DFT results

| compound | symmetry | case | functional | remark | result |
|---|---|---|---|---|---|
| SrMg2Zn9 | C2/m | neutral He interstitial, 36-atom cell | HSE | - | density of states within about 0.4 eV of the Fermi level 0.250 states/eV per atom |
| GaSc2Te | Cmcm | - | GGA-PBEsol | - | volume 22 Å³/atom |
| SnPd2 | Pnma | - | GGA-PBEsol | - | energy of formation -0.6 eV/atom |
| TaSi2 | P3212 | Mn replacing Ta (MnTa), 1 in every 9 substituted | r2SCAN+rVV10 | - | substitution energy 1.6 eV |
| Ga6SbAs5 | P31m | neutral Ga self-interstitial (Ga_i), supercell of 36 atoms | GGA-PBEsol | - | calculated gap between filled and empty levels 0.000 eV |
| MgB7 | C2/m | Sb replacing Mg (SbMg) (12-fold site), 1 in every 8 substituted | r2SCAN+rVV10 | - | substitution energy 7.4 eV |
| FeB | Cmcm | (100) surface, 5.7 Å film | r²SCAN | - | net moment 1.0 μB/atom |
| Cu2Ga2Te3S | C2 | - | HSE | doubtful: it includes the strain energy of another functional's geometry | energy of mixing from CuGaTe2 and CuGaS2 in the I-42d structure 29.27 meV/atom |
| ilmenite-type SnZnO3 | R-3 | Ag replacing Sn (AgSn), 1 in every 8 substituted | vdW-DF-C09 | - | net spin moment of the cell 1 μB; largest spin moment on one atom 0.313 μB |
| Ti5Ge3O | P63/mcm | neutral O vacancy, 36-atom cell | PBEsol+DMFT | - | largest lasting moment of a d shell in the paramagnet 0.173 μB; largest instantaneous moment of a d shell 1.649 μB |
| NiCs2BrCl5 | I4mm | I replacing Cl (ICl) (site 1 of 2), with 5% iodine | r²SCAN | - | median energy of the optical transitions 3.477 eV |
| La3PtCu | C2/m | - | HSE | doubtful: it includes the strain energy of another functional's geometry | energy of formation -0.6 eV/atom |
| MnSrSi(100) surface | P4/nmm | 7.9 Å thick film | HSE | - | calculated band gap 0.0 eV |
| V2OF4 | C2/c | - | r2SCAN+rVV10 | - | net moment 0.6 μB/atom |
| BaLi2SiTe4 | I-42m | neutral Li antisite on the Si site (LiSi), 32-atom cell, chemical potentials of the pure elements | TM | doubtful: it includes the strain energy of another functional's geometry | defect formation energy 1.8 eV |
| SnIn2S5 | P1 | Se replacing S (SeS) (site 2 of 5), 1 in every 20 substituted | PET-OMAD-S+D3(BJ) (machine-learned potential) | - | substitution energy 0.3 eV |
| CuHgSeBr | Pmma | Sb substituting for Hg (site 2 of 2), 1 in 8 | GGA-PBEsol | - | calculated widest gap near the Fermi level 0.694 eV; calculated gap between filled and empty levels 0.000 eV |
| Al3ZnTi2 | Cmmm | - | r²SCAN | - | density of states within about 0.2 eV of the Fermi level 0.456 states/eV per atom |
| IrCuLaGe2 | I-4m2 | Rh replacing Ir (RhIr), 1 in every 5 substituted | MACE-MPA-0 (machine-learned potential) | - | substitution energy -0.4 eV |
| CuCo8(001) surface | I4/mmm | 5.2 Å thick film | HSE | doubtful: the cells may be in different spin or electronic states, so their differences needn't come from the stated change | net moment 1.7 μB/atom |
| TiCaN2(100) surface | Pmmn | 5.4 Å thick film | GGA-PBEsol | - | surface energy 1.4 J/m2 |
| InScS2(11-20) surface | R-3m | 7.4 Å thick film | HSE | - | surface energy 0.6 J/m2 |
| Pd3Se | I-4 | - | r²SCAN | - | density of states within about 0.4 eV of the Fermi level 0.455 states/eV per atom |
| CdHg2Te3 | Pmm2 | neutral Cd vacancy, 24-atom cell, from the pure elements | MACE-MPA-0 (machine-learned potential) | - | defect formation energy 1.5 eV |